Calculated properties

Q: What does r2SCAN+rVV10 give for PdFe2S6 in P21/c (remark: the magnetic order is undecided)?
A: The net moment is 0.02 μB/atom.

Q: What does TASK give for FeSi-type OsSi in P213?
A: The calculated excess of the least direct gap over the band gap in TASK is 0.06 eV.

Q: What does DFT (r2SCAN) give for Re2ScSiC in Cmcm?
A: The energy of formation is -0.41 eV/atom.

Task: estimate the DFT (r2SCAN) result for PdMg2La in Cmcm.
Answer: net moment 0.00 μB/atom

Q: What does G₀W₀@r2SCAN give for Ag2ZnTiO4 in C2/m?
A: The calculated band gap by G0W0 is 2.41 eV.

Q: What does r2SCAN, from the elastic constants give for TaRhBa2O6 in Fm-3m?
A: The longitudinal sound speed of a polycrystal is 6.21 km/s, the shear sound speed of a polycrystal is 3.55 km/s and the Debye temperature from the elastic constants is 494 K.

In the lab, InAgP2O7 (P21/c) shows a density of 4.67 g/cm³ (monoclinic, single crystal, calculated from X-ray cell).
Task: estimate the DFT (r2SCAN) result for InAgP2O7 in P21/c.
Answer: density 4.62 g/cm³, energy above competing phases -30 meV/atom and cohesive energy 4.94 eV/atom

Q: What does DFT (r2SCAN) give for RhTh(111) in Cmcm?
A: The surface energy is 1.20 J/m2.

Task: estimate the DFT (r2SCAN) result for LuNaO2(10-14) in R-3m.
Answer: surface energy 0.89 J/m2

Q: What does DFT (r2SCAN) give for IrNiLa2 in Fm-3m?
A: The net moment is 0.00 μB/atom.

Q: What does r2SCAN+rVV10 give for TaP(110) in I41md?
A: The surface energy is 2.76 J/m2.

Q: What does band alignment in G0W0 (on r2SCAN's bands) give for Sc4O4SeS(10-10) in P-6m2?
A: The ionisation energy by G0W0 is 6.10 eV and the electron affinity by G0W0 at the most stable face is 3.13 eV.